| Crystal | Theory | Remark | Result |
|---|---|---|---|
| C2221 BaNb2O6(010)/Cc Cu2GeS3(010) interface | r2SCAN+rVV10 | - | ideal work of separation 0.75 J/m2; minimum atom–atom distance between film and substrate 1.84 Å; dipole-induced potential shift at the interface -1.38 eV |
| P-3m1 Ag2F(01-11)/R-3m RbNdS2(10-14) interface | r2SCAN+rVV10 | this method failed a lab check: work of separation | ideal work of separation 0.94 J/m2 |
| I4/mmm Ca4Bi2O(001)/Pnma Rb2ZnCl4(001) interface | r2SCAN+rVV10 | - | ideal work of separation 0.34 J/m2; minimum atom–atom distance between film and substrate 2.83 Å; dipole-induced potential shift at the interface 1.40 eV |
| I41/a BaWO4(001)/Pnma Sb2S3(100) interface | r2SCAN+rVV10 | - | ideal work of separation 0.28 J/m2; minimum atom–atom distance between film and substrate 2.75 Å; dipole-induced potential shift at the interface -0.10 eV |
| Pnma Ca2Si(100)/Fm-3m GeTe(100) interface | r2SCAN+rVV10 | - | ideal work of separation 1.15 J/m2; minimum atom–atom distance between film and substrate 2.32 Å; dipole-induced potential shift at the interface -1.86 eV |
| Bi(0001) on top of Ti-terminated TiB2(0001) | r2SCAN+rVV10 | - | ideal work of separation 2.51 J/m2; W_adh (upper limit 2 × metal surface energy) 0.62 J/m2; angle of contact 0 degrees; interface distance d_int 2.29 Å |
| Pnma Sr2Sn(001)/F-43m GaP(100) interface | r2SCAN+rVV10 | - | ideal work of separation 1.24 J/m2; minimum atom–atom distance between film and substrate 2.57 Å; dipole-induced potential shift at the interface -1.62 eV |
| Fm-3m YH2(111)/Fm-3m ZrO2(111) interface | r2SCAN+rVV10 | this method failed a lab check: work of separation | ideal work of separation 1.97 J/m2 |
| Pd(111) on top of Ta2O5(100) | r2SCAN+rVV10 | this method failed a lab check: a work of adhesion's change between two substrates | ideal work of separation 1.03 J/m2; W_adh (upper limit 2 × metal surface energy) 1.03 J/m2; angle of contact 117 degrees |
| Cu(111) on top of AlF3(10−10) | r2SCAN+rVV10 | this method failed a lab check: a work of adhesion's change between two substrates | ideal work of separation 0.22 J/m2; W_adh (upper limit 2 × metal surface energy) 0.22 J/m2; angle of contact 152 degrees |
| Fm-3m ThO2(111)/R-3m SrUO4(01-12) interface | r2SCAN+rVV10 | - | ideal work of separation 1.76 J/m2; minimum atom–atom distance between film and substrate 2.42 Å; dipole-induced potential shift at the interface 0.10 eV |
| P4/mmm MnGa(101)/R3m MoS2(0001) interface | r2SCAN+rVV10 | this method failed a lab check: work of separation | ideal work of separation 0.54 J/m2 |
| Pm-3m LaMg(110)/F-43m ErAuSn(110) interface | r2SCAN+rVV10 | this method failed a lab check: work of separation | ideal work of separation 2.06 J/m2 |
| C2 Ni5Ge3(100) on P42/mnm MgF2(110) | r2SCAN+rVV10 | this method failed a lab check: work of separation | ideal work of separation 0.66 J/m2 |
| P4/mcc TaTe4(100)/R3m MoS2(0001) interface | r2SCAN+rVV10 | this method failed a lab check: work of separation | ideal work of separation 0.26 J/m2 |
| Fd-3m MgAl2O4(110)/Fd-3m Co3O4(110) interface | r2SCAN+rVV10 | - | ideal work of separation 4.85 J/m2; minimum atom–atom distance between film and substrate 1.90 Å; dipole-induced potential shift at the interface -0.86 eV |
| Pnma HfSi(110)/Pnma Ca2Sn(001) interface | r2SCAN+rVV10 | this method failed a lab check: work of separation | ideal work of separation 1.71 J/m2 |
| Pnma YAlO3(110)/R-3c InF3(0001) interface | r2SCAN+rVV10 | - | ideal work of separation 1.16 J/m2; minimum atom–atom distance between film and substrate 2.07 Å; dipole-induced potential shift at the interface -1.27 eV |
| P-3m1 BaMg2Sb2(0001)/C2/c SnNb2O6(100) interface | r2SCAN+rVV10 | - | ideal work of separation 0.64 J/m2; minimum atom–atom distance between film and substrate 1.94 Å; dipole-induced potential shift at the interface 0.30 eV |
| Cr(110) on CoSi(001) (FeSi structure) | r2SCAN+rVV10 | this method failed its lab check | ideal work of separation 3.78 J/m2; W_adh (upper limit 2 × metal surface energy) 3.78 J/m2; angle of contact 78 degrees |
| Pa-3 MgTe2(110) on Pnma SrV2O6(001) | r2SCAN+rVV10 | - | ideal work of separation 0.47 J/m2; minimum atom–atom distance between film and substrate 2.01 Å; dipole-induced potential shift at the interface 0.56 eV |
| P63/mmc Lu(0001)/I-4 Ni3P(110) interface | r2SCAN+rVV10 | - | ideal work of separation 3.94 J/m2; minimum atom–atom distance between film and substrate 2.53 Å; work function of Lu minus that of Ni3P -1.21 eV |
| I-42d AgAlSe2(110)/R-3m RbHoO2(10-11) interface | r2SCAN+rVV10 | - | ideal work of separation 1.39 J/m2; minimum atom–atom distance between film and substrate 1.73 Å; dipole-induced potential shift at the interface 3.32 eV |
| I41/amd HfSiO4(100)/Pnma Ca2GeO4(101) interface | r2SCAN+rVV10 | - | ideal work of separation 1.77 J/m2; minimum atom–atom distance between film and substrate 2.01 Å; dipole-induced potential shift at the interface 3.14 eV |
| P-4m2 AlInP2(112) [zincblende (110)] on P-4m2 AlInAs2(112) [zincblende (110)], fit 2 | r2SCAN+rVV10 | - | work of separation W_sep 1.79 J/m2; d_min across the interface 2.39 Å; dipole-induced energy shift at the interface 0.06 eV |
| I4/mmm TaNi2(001)/I4/mmm SrGa4(112) interface | r2SCAN+rVV10 | - | ideal work of separation 3.07 J/m2; minimum atom–atom distance between film and substrate 2.36 Å; work function of TaNi2 minus that of SrGa4 1.38 eV |
| P63/mmc Ta3AlC2(0001)/P-4m2 InGaP2(112) [zincblende (110)] interface | r2SCAN+rVV10 | this method failed a lab check: work of separation | ideal work of separation 3.22 J/m2 |
| P-3m1 La2O3(0001)/R3c Ag3AsS3(11-20) interface | r2SCAN+rVV10 | - | ideal work of separation 0.68 J/m2; minimum atom–atom distance between film and substrate 2.14 Å; dipole-induced potential shift at the interface -0.60 eV |
| Pm-3n Nb3Sn(110) on C2/c Ta2O5(100) | r2SCAN+rVV10 | this method failed a lab check: work of separation | ideal work of separation 2.83 J/m2 |
| P42/mnm CoF2(100)/I41/a HfGeO4(001) interface | r2SCAN+rVV10 | - | ideal work of separation 1.40 J/m2; minimum atom–atom distance between film and substrate 1.98 Å; dipole-induced potential shift at the interface 0.70 eV |
| P-6m2 MoC(10-10)/Pm-3m NbO(110) interface | r2SCAN+rVV10 | - | ideal work of separation 2.38 J/m2; minimum atom–atom distance between film and substrate 2.12 Å; work function of MoC minus that of NbO 2.79 eV |
| R-3m PdCoO2(0001)/I41/amd LuPO4(110) interface | r2SCAN+rVV10 | this method failed a lab check: work of separation | ideal work of separation 1.71 J/m2 |